Computed values

Compound; Symmetry; Case; Functional; Surface energy [J/m²]
alpha-Cu2P2O7; C2/c; (10-1) surface, ending in O over O (out of CuO), O (out of PO), P (out of PO), Cu (out of CuO) and O; r2SCAN meta-GGA; 0.6
monoclinic HfS₂; P2₁/m; (101) face, S-terminated, with S and Hf beneath; r2SCAN meta-GGA; 0.3
tetragonal SrPtIn₆; P4/mmm; (100) face, terminated by half a plane of In, with SrPtIn₂ beneath; r2SCAN meta-GGA; 0.8
monoclinic BiAsTe₃; P2₁/m; (101̄) face, terminated by 2 Te, with As beneath; r²SCAN+rVV10; 0.2
orthorhombic RuP; Pnma; (011) face, P-terminated, with Ru beneath; r2SCAN meta-GGA; 1.3
TmZnSn2; P4/nmm; (001) surface, ending in half a plane of Sn over Tm; r2SCAN meta-GGA; 1.0
Heusler Rh₂MnGe; -; (110) face, Rh₂MnGe-terminated, with Rh₂MnGe beneath; r2SCAN meta-GGA; 1.5
monoclinic K₃Zr(SO₄)F₅·H₂O; P2₁/c; (021) face, K-terminated, with H beneath; r2SCAN meta-GGA; 0.3
BaPt4Si4; I4/m; (110) surface, ending in half a plane of Ba over Pt; r2SCAN meta-GGA; 1.1
CdCl2-type NiI2; R-3m; (0001) surface, ending in I over Ni; r²SCAN+U+rVV10; 0.1
M'-type LuTaO₄; -; (111̄) face, O-terminated, with O, O and TaO beneath; r2SCAN meta-GGA; 1.0
monoclinic InVO4; C2/m; (010) surface, ending in 2 O (out of 6 O) over In, half a plane of V, 4 O (out of 6 O) and In2V2O4; r2SCAN meta-GGA; 0.7